Q: What does r2SCAN give for Zr3Zn2Al4 (space group C2/m)?
A: The 4d-projected local density of states at the Fermi level per eV per zirconium atom is 0.63, the 3d-projected local density of states at the Fermi level per eV per zinc atom is 0.013 and the 3p-projected local density of states at the Fermi level per eV per aluminum atom is 0.10.

Task: estimate the r2SCAN result for Hf2Ti4Ge3N3 (space group C2/c).
Answer: 5d-projected local density of states at the Fermi level per eV per hafnium atom 0.45, 3d-projected local density of states at the Fermi level per eV per titanium atom 0.93, 4s-projected local density of states at the Fermi level per eV per germanium atom 0.028, 4p-projected local density of states at the Fermi level per eV per germanium atom 0.21 and 2p-projected local density of states at the Fermi level per eV per nitrogen atom 0.070

Q: What does r2SCAN give for La3Mg3Ru2 (space group C2/m)?
A: The 5d-projected local density of states at the Fermi level per eV per lanthanum atom is 0.99, the 4f-projected local density of states at the Fermi level per eV per lanthanum atom is 0.11 and the 4d-projected local density of states at the Fermi level per eV per ruthenium atom is 0.49.

Task: estimate the r2SCAN result for tetragonal strontium palladium copper silicide (Sr$_2$Pd$_3$CuSi$_4$) (space group P-4m2, tetragonal).
Answer: 4d-projected local density of states at the Fermi level per eV per strontium atom 0.44, 4d-projected local density of states at the Fermi level per eV per palladium atom 0.22, 3d-projected local density of states at the Fermi level per eV per copper atom 0.16 and 3p-projected local density of states at the Fermi level per eV per silicon atom 0.50

Q: What does r2SCAN give for tetragonal Pd-Ag-Bi compound Pd$_{14}$AgBi (space group P4/mmm, tetragonal)?
A: The 4d-projected local density of states at the Fermi level per eV per palladium atom is 1.25, the 4d-projected local density of states at the Fermi level per eV per silver atom is 0.076, the 6s-projected local density of states at the Fermi level per eV per bismuth atom is 0.085 and the 6p-projected local density of states at the Fermi level per eV per bismuth atom is 0.29.

Task: estimate the r2SCAN result for La2MgIr4Sb3 (space group P-4m2).
Answer: 5d-projected local density of states at the Fermi level per eV per lanthanum atom 0.57, 4f-projected local density of states at the Fermi level per eV per lanthanum atom 0.092, 5d-projected local density of states at the Fermi level per eV per iridium atom 0.32, 5s-projected local density of states at the Fermi level per eV per antimony atom 0.030 and 5p-projected local density of states at the Fermi level per eV per antimony atom 0.22

Q: What does r2SCAN give for tetragonal strontium copper gallium silicide (Sr$_2$Cu$_4$GaSi$_3$) (space group P-4m2, tetragonal)?
A: The 4d-projected local density of states at the Fermi level per eV per strontium atom is 0.41, the 3d-projected local density of states at the Fermi level per eV per copper atom is 0.14, the 4s-projected local density of states at the Fermi level per eV per gallium atom is 0.080, the 4p-projected local density of states at the Fermi level per eV per gallium atom is 0.40 and the 3p-projected local density of states at the Fermi level per eV per silicon atom is 0.51.

Q: What does r2SCAN give for Nb2AuAl (space group I4/mmm)?
A: The 4d-projected local density of states at the Fermi level per eV per niobium atom is 0.94, the 5d-projected local density of states at the Fermi level per eV per gold atom is 0.13 and the 3p-projected local density of states at the Fermi level per eV per aluminum atom is 0.30.

Q: What does r2SCAN give for orthorhombic Mg-Zn-Sn compound Mg$_6$ZnSn (space group Amm2, orthorhombic)?
A: The 3d-projected local density of states at the Fermi level per eV per zinc atom is 0.007, the 5s-projected local density of states at the Fermi level per eV per tin atom is 0.042 and the 5p-projected local density of states at the Fermi level per eV per tin atom is 0.52.

Task: estimate the r2SCAN result for rhombohedral Ba-Pd-Au compound Ba$_3$Pd$_8$Au (space group R3m, rhombohedral).
Answer: 5d-projected local density of states at the Fermi level per eV per barium atom 0.24, 4d-projected local density of states at the Fermi level per eV per palladium atom 0.69 and 5d-projected local density of states at the Fermi level per eV per gold atom 0.065

Task: estimate the r2SCAN+rVV10 result for MnTiTe4 (space group P2/m).
Answer: 3d-projected local density of states at the Fermi level per eV per manganese atom 0.30, 3d-projected local density of states at the Fermi level per eV per titanium atom 0.69, 5s-projected local density of states at the Fermi level per eV per tellurium atom 0.006 and 5p-projected local density of states at the Fermi level per eV per tellurium atom 0.36

Task: estimate the r2SCAN result for tetragonal Lu-Ir-Hg compound Lu$_3$Ir$_2$Hg (space group P4/mmm, tetragonal).
Answer: 5d-projected local density of states at the Fermi level per eV per lutetium atom 0.35, 4f-projected local density of states at the Fermi level per eV per lutetium atom 0.002, 5d-projected local density of states at the Fermi level per eV per iridium atom 0.40 and 5d-projected local density of states at the Fermi level per eV per mercury atom 0.022

Task: estimate the r2SCAN result for ScTaGe (space group I4/mmm).
Answer: 3d-projected local density of states at the Fermi level per eV per scandium atom 0.85, 5d-projected local density of states at the Fermi level per eV per tantalum atom 0.74, 4s-projected local density of states at the Fermi level per eV per germanium atom 0.008 and 4p-projected local density of states at the Fermi level per eV per germanium atom 0.24

Task: estimate the r2SCAN result for Zr6MnAl2 (space group P-62m).
Answer: 4d-projected local density of states at the Fermi level per eV per zirconium atom 0.92, 3d-projected local density of states at the Fermi level per eV per manganese atom 0.62 and 3p-projected local density of states at the Fermi level per eV per aluminum atom 0.34

Task: estimate the r2SCAN result for trigonal Ce$_2$PO$_2$ (space group P-3m1, trigonal).
Answer: 5d-projected local density of states at the Fermi level per eV per cerium atom 0.041, 4f-projected local density of states at the Fermi level per eV per cerium atom 2.55, 3p-projected local density of states at the Fermi level per eV per phosphorus atom 0.047 and 2p-projected local density of states at the Fermi level per eV per oxygen atom 0.030

Task: estimate the r2SCAN result for orthorhombic Ba-Pd-Sn compound BaPd$_3$Sn (space group Imma, orthorhombic).
Answer: 5d-projected local density of states at the Fermi level per eV per barium atom 0.25, 4d-projected local density of states at the Fermi level per eV per palladium atom 0.24, 5s-projected local density of states at the Fermi level per eV per tin atom 0.040 and 5p-projected local density of states at the Fermi level per eV per tin atom 0.75

Q: What does r2SCAN give for cubic Sc-Pt-Zn compound ScPtZn$_3$ (space group Pm-3m, cubic)?
A: The 3d-projected local density of states at the Fermi level per eV per scandium atom is 1.38, the 5d-projected local density of states at the Fermi level per eV per platinum atom is 0.20 and the 3d-projected local density of states at the Fermi level per eV per zinc atom is 0.013.

Q: What does r2SCAN give for Y2MgRu3 (space group P63/mmc)?
A: The 4d-projected local density of states at the Fermi level per eV per yttrium atom is 0.81 and the 4d-projected local density of states at the Fermi level per eV per ruthenium atom is 0.75.

Q: What does r2SCAN give for monoclinic nickel iridium germanide (NiIrGe$_2$) (space group P2$_1$/m, monoclinic)?
A: The 3d-projected local density of states at the Fermi level per eV per nickel atom is 0.22, the 5d-projected local density of states at the Fermi level per eV per iridium atom is 0.22, the 4s-projected local density of states at the Fermi level per eV per germanium atom is 0.025 and the 4p-projected local density of states at the Fermi level per eV per germanium atom is 0.15.

Q: What does r2SCAN give for orthorhombic scandium gold germanide (ScAuGe) (space group Pnma, orthorhombic)?
A: The 3d-projected local density of states at the Fermi level per eV per scandium atom is 0.25, the 5d-projected local density of states at the Fermi level per eV per gold atom is 0.029, the 4s-projected local density of states at the Fermi level per eV per germanium atom is 0.003 and the 4p-projected local density of states at the Fermi level per eV per germanium atom is 0.036.

Task: estimate the r2SCAN result for tetragonal Sc-Co-Cu compound Sc$_2$CoCu$_2$ (space group I4/mmm, tetragonal).
Answer: 3d-projected local density of states at the Fermi level per eV per scandium atom 0.42, 3d-projected local density of states at the Fermi level per eV per cobalt atom 0.19 and 3d-projected local density of states at the Fermi level per eV per copper atom 0.048

Q: What does r2SCAN give for monoclinic Ag-Zn-Al compound Ag$_7$ZnAl$_4$ (space group C2/m, monoclinic)?
A: The 4d-projected local density of states at the Fermi level per eV per silver atom is 0.040, the 3d-projected local density of states at the Fermi level per eV per zinc atom is 0.005 and the 3p-projected local density of states at the Fermi level per eV per aluminum atom is 0.33.

Task: estimate the r2SCAN result for tetragonal scandium cobalt gallium carbide (Sc$_2$CoGaC) (space group P4/mmm, tetragonal).
Answer: 3d-projected local density of states at the Fermi level per eV per scandium atom 0.55, 3d-projected local density of states at the Fermi level per eV per cobalt atom 0.69, 4s-projected local density of states at the Fermi level per eV per gallium atom 0.029, 4p-projected local density of states at the Fermi level per eV per gallium atom 0.35 and 2p-projected local density of states at the Fermi level per eV per carbon atom 0.19

Task: estimate the r2SCAN+rVV10 result for CsEuMgTe3 (space group Cmcm).
Answer: 5d-projected local density of states at the Fermi level per eV per europium atom 0.054, 4f-projected local density of states at the Fermi level per eV per europium atom 1.46, 5s-projected local density of states at the Fermi level per eV per tellurium atom 0.002 and 5p-projected local density of states at the Fermi level per eV per tellurium atom 0.40

Q: What does r2SCAN give for hexagonal Th-Cu-In compound ThCu$_2$In (space group P6$_3$/mmc, hexagonal)?
A: The 6d-projected local density of states at the Fermi level per eV per thorium atom is 0.83, the 5f-projected local density of states at the Fermi level per eV per thorium atom is 0.26, the 3d-projected local density of states at the Fermi level per eV per copper atom is 0.11, the 5s-projected local density of states at the Fermi level per eV per indium atom is 0.016 and the 5p-projected local density of states at the Fermi level per eV per indium atom is 0.75.

Q: What does r2SCAN+rVV10 give for Y3InO (space group P1)?
A: The 4d-projected local density of states at the Fermi level per eV per yttrium atom is 0.57, the 5s-projected local density of states at the Fermi level per eV per indium atom is 0.017, the 5p-projected local density of states at the Fermi level per eV per indium atom is 0.24 and the 2p-projected local density of states at the Fermi level per eV per oxygen atom is 0.044.

Task: estimate the r2SCAN result for monoclinic Au-In-Sn compound Au$_2$InSn$_2$ (space group P2$_1$/m, monoclinic).
Answer: 5d-projected local density of states at the Fermi level per eV per gold atom 0.087, 5s-projected local density of states at the Fermi level per eV per indium atom 0.12, 5p-projected local density of states at the Fermi level per eV per indium atom 0.42, 5s-projected local density of states at the Fermi level per eV per tin atom 0.085 and 5p-projected local density of states at the Fermi level per eV per tin atom 0.47

Q: What does r2SCAN give for Ba3Rh2HfO9 (space group P-3m1)?
A: The 5d-projected local density of states at the Fermi level per eV per barium atom is 0.091, the 4d-projected local density of states at the Fermi level per eV per rhodium atom is 2.04, the 5d-projected local density of states at the Fermi level per eV per hafnium atom is 0.059 and the 2p-projected local density of states at the Fermi level per eV per oxygen atom is 0.38.

Task: estimate the r2SCAN result for hexagonal Sc-Ga compound Sc$_2$Ga (space group P6$_3$/mmc, hexagonal).
Answer: 3d-projected local density of states at the Fermi level per eV per scandium atom 1.08, 4s-projected local density of states at the Fermi level per eV per gallium atom 0.005 and 4p-projected local density of states at the Fermi level per eV per gallium atom 0.14

Task: estimate the r2SCAN result for Hf4FeSi (space group P4/mcc).
Answer: 5d-projected local density of states at the Fermi level per eV per hafnium atom 0.57, 3d-projected local density of states at the Fermi level per eV per iron atom 0.55 and 3p-projected local density of states at the Fermi level per eV per silicon atom 0.12

Q: What does r2SCAN give for tetragonal Ba-Mg-Zn-In compound Ba$_2$Mg$_4$ZnIn$_3$ (space group P-4m2, tetragonal)?
A: The 5d-projected local density of states at the Fermi level per eV per barium atom is 1.05, the 3d-projected local density of states at the Fermi level per eV per zinc atom is 0.005, the 5s-projected local density of states at the Fermi level per eV per indium atom is 0.033 and the 5p-projected local density of states at the Fermi level per eV per indium atom is 0.92.

Q: What does r2SCAN give for tetragonal Ti-Mn-Ga compound Ti$_3$Mn$_2$Ga (space group P4/mmm, tetragonal)?
A: The 3d-projected local density of states at the Fermi level per eV per titanium atom is 0.46, the 3d-projected local density of states at the Fermi level per eV per manganese atom is 0.41, the 4s-projected local density of states at the Fermi level per eV per gallium atom is 0.006 and the 4p-projected local density of states at the Fermi level per eV per gallium atom is 0.19.